crystal & symmetry & system & theory & remark & result \\
\hline
the aqueous oxidation of the Si-H bond of Si(OSiH3)2(SiH3)-H (a cluster model of silicon's native oxide) by H2O2 with HCl & - & 3 further explicit waters, etchant at 1 mol/L, its parts already together, one-step oxidation & LC-ωPBE-D3(BJ)/SMD//B3LYP-D4 & this method missed its lab check & Gibbs free energy barrier at 25 °C (largest rise from the reactants or any preceding minimum) 144.8 kJ mol⁻¹; log10 of the Eyring rate constant per bond (s⁻¹) at 25 °C and 1 M preassociated etchant -12.6 \\
HfO2 (monoclinic, (010) orientation) between TiN(001) electrode layers & - & N atom (bonded to 5 Ti at 2.09 to 2.21 Å and 1 Hf at 2.16 Å; 3.0 Å from the defect's centre; in the electrode's outer plane) at F on N's site (in the electrode's outer plane) in a stack & DFT-r2SCAN & one small model of the interface; the stack has a lower, rebuilt form & ground-state Bader charge of N -1.88 e \\
C on B's site beside P on N's site in free-standing monolayer h-BN & - & - & DFT-HSE06 & the conduction band edge is a weakly bound state; a charge is only barely stable; such values missed their lab check & (0/-) CTL below the CBM 0.11 eV \\
single tantalum adatom on ruthenium (0001) subjected to 3% in-plane biaxial compression & - & - & DFT-PBEsol & not checked against measurements & hopping diffusion barrier E_hop along the lowest-barrier direction 0.507 eV \\
OH-terminated anatase TiO2(001) (4.7 terminal OH nm⁻²) & - & O atom (in HO2; bonded to O, and to Ti of the surface; accepting an H bond from O) of the adsorbed product of the step OH* + H2O2 → OOH* + H2O, surface coverage 0.78 nm⁻² & r2SCAN+rVV10 & the real surface's full reconstruction is left out; the product may have lower forms & d_O-O 1.45 Å; O–Ti(surf) bond length 1.88 Å; H···A contact length of the accepted hydrogen bond (D = O) 2.24 Å; vertical position with respect to the top non-H surface atom prior to adsorption 0.1 Å \\
AlTa2C & P63/mmc & Si atom occupying a Ta lattice site & PBEsol on r2SCAN geometries & not checked against measurements & defect formation energy of dissolved Si, chemical potentials fixed by bulk Si and bulk Ta 3.47 eV \\
aqueous cleavage of the Si-O bond of Si(CH3)2-O in the ring Si(CH3)2O(SiH2O) (a cluster model of a low-k organosilicate) by HF2⁻ & - & 3 extra explicit H2O, [etchant] = 1 M, associative pathway & LC-ωPBE-D3(BJ)/SMD//B3LYP-D4 & this method missed its lab check; no saddle was found, so a constrained structure stands in for it & free energy of the second transition state (Si–O bond breaking) relative to the isolated reactants at 25 °C 18.0 kJ mol⁻¹ \\
amorphous In-Zn oxide (In:Zn = 1:5) & - & Zn atom (neighbours O at 1.97, 1.98 and 2.00 Å; nearest metal Zn at 2.81 Å; 1.9 Å from the defect) at an O vacancy with one H 2.0 Å away (charge 0; as H on metal; the missing O was bonded to 4 Zn; the metals nearest to the vacant site are Zn at 1.9 Å, Zn at 1.9 Å, Zn at 2.3 Å, Zn at 2.4 Å and Zn at 3.4 Å) & LAK on r2SCAN geometries & a learned potential made the glass; it may ionize in a larger cell; this form is never the stable one in HSE06 & s-projected atomic spin population (PAW sphere) 0.046 electrons; p contribution to the atom's net spin in its projector augmented-wave (PAW) sphere 0.044 electrons; l = 2 spin population in the atom's PAW augmentation sphere 0.004 electrons \\
the reaction (CH3)3CNH2* → CH3C(CH2)(CH3)NH2* + H* on Rh(111) precovered with 1.9 (MeCp) per nm² & - & 1.57 nm² cell & harmonic transition-state theory on RPBE//rev-vdW-DF2 & may be too fast, as any rise to the separated fragments isn't counted; the reactant is unbound in this method, so this means little & decadic logarithm of the forward rate coefficient in s⁻¹ at 200 °C 1.1; decadic logarithm of the forward rate coefficient in s⁻¹ at 300 °C 3.1; decadic logarithm of the forward rate coefficient in s⁻¹ at 400 °C 4.5 \\
the gas-phase protolysis RuCp2 + CH3C(O)OH → Ru(CH3C(O)O)Cp + CpH & - & - & transition-state theory with Eckart tunneling on ωB97M-V//ωB97X-D3(BJ) & this method missed its lab check on rates & log10 of the bimolecular rate constant in cm³/(molecule·s) at 100 °C (high-pressure limit) -42.4; log10 of the bimolecular rate constant in cm³/(molecule·s) at 200 °C (high-pressure limit) -36.4; log10 of the bimolecular rate constant in cm³/(molecule·s) at 300 °C (high-pressure limit) -32.4; log10 of the bimolecular rate constant in cm³/(molecule·s) at 400 °C (high-pressure limit) -29.6 \\
third intermediate, H3PO4(aq) cleavage of Ti-O in Ti(OH)F2-OTi(OH)3 (cluster model of TiO2) & - & 3 further explicit waters, etchant at 1 mol/L, a path on which the metal first binds the new group; at this point: with the bond whole and a new group other than water on the metal & ωB97M-V/SMD//B3LYP-D4 & - & Ti-O Wiberg bond order (bond to the leaving group) 0.42; partial charge on the central Ti from IAO population analysis 1.58 e; IAO atomic charge on the departing O atom -0.79 e \\
transition state for conversion of Nb(OH)3Cl2 and H2O into Nb(OH)4Cl and HCl by homogeneous vapor-phase protonolysis & - & step 1 of 2 on the singlet surface & ωB97X-D3(BJ) & - & distance between the Nb and Cl atoms whose bond is broken in the reaction 3.28 Å; Nb-Cl Mayer bond order (bond broken by the reaction) 0.30; distance between the H and O atoms whose bond is broken in the reaction 1.01 Å; H-O Mayer bond order (bond broken by the reaction) 0.81; Nb–O distance (bond formed in the reaction) 2.23 Å; Mayer bond index of the Nb-O bond that the reaction creates 0.44 \\